Simulation summary

With r2SCAN+rVV10 with HSE06 band edges, we obtain for trigonal Si$_3$N$_4$(10$\bar{1}$0) covered by cubic NbIr$_3$(110) (remark: this method failed a lab check: a barrier's change between two metals on one substrate) an electron barrier height of 3.60 eV and a hole barrier height of 2.54 eV.
Calculations on C2/m NbAs2(001) on P63/mmc MoS2(0001) with r2SCAN+rVV10 with HSE06 band edges (remark: this method failed a lab check: a barrier's change between two metals on one substrate) yield an electron barrier height of 0.495 eV and a hole barrier height of 0.951 eV.
With r2SCAN+rVV10 with HSE06 band edges, we obtain for P63/mmc Zr(0001) on R-3c AlF3(11-20), fit 3 (remark: this method failed a lab check: a barrier's change between two metals on one substrate) an electron barrier height of 3.14 eV and a hole barrier height of 7.61 eV.
Calculations on trigonal CaZn$_2$P$_2$(0001) covered by hexagonal Ti$_2$AlC(0001) with r2SCAN+rVV10 with HSE06 band edges (remark: this method failed a lab check: a barrier's change between two metals on one substrate) yield an electron barrier height of 0.559 eV and a hole barrier height of 0.937 eV.
With r2SCAN with HSE06 band edges, we obtain for Tb in contact with BP(001) (remark: this method failed a lab check: a barrier's change between two contacts on one III–V crystal; this method failed a lab check: a barrier's change between two nitrides or other such compounds on Si or Ge; 4f levels left out) an electron barrier height of 1.04 eV and a hole barrier height of 0.908 eV.
With r2SCAN with HSE06 band edges, we obtain for V$_5$Si$_3$ in contact with Ge(110) an electron barrier height of 0.598 eV and a hole barrier height of 0.0543 eV.
Calculations on cubic InP(110) covered by cubic VN(100), coincidence cell 2 with r2SCAN+rVV10 with HSE06 band edges (remark: this method failed a lab check: a barrier's change between two metals on one substrate) yield an electron barrier height of 0.490 eV and a hole barrier height of 0.892 eV.
With r2SCAN+rVV10 with HSE06 band edges, we obtain for monoclinic HfZrO$_4$(001) [ferroelectric hafnia (100)] covered by cubic Ni(100) (remark: this method failed a lab check: a barrier's change between two metals on one substrate) an electron barrier height of 1.55 eV and a hole barrier height of 4.17 eV.
Calculations on ScSi in contact with Si(100), with segregated In with r2SCAN with HSE06 band edges (remark: this method failed a lab check: a barrier's change on adding atoms) yield an electron barrier height of 0.425 eV and a hole barrier height of 0.694 eV.
Calculations on cubic CeO$_2$(111) covered by cubic Au(111) with r2SCAN+rVV10 with HSE06 band edges (remark: this method failed a lab check: a barrier's change between two metals on one substrate) yield an electron barrier height of 0.810 eV and a hole barrier height of 2.67 eV.
With r2SCAN+rVV10 with HSE06 band edges, we obtain for ML MoSi$_2$N$_4$ contacted by Re(10$\bar{1}$0) (remark: this method failed a lab check: a barrier's change between two contacts, against spectra) an electron barrier height of 0.267 eV and a hole barrier height of 2.11 eV.
With r2SCAN+rVV10 with HSE06 band edges, we obtain for Au(111) on BaWO$_4$(001) an electron barrier height of 3.02 eV.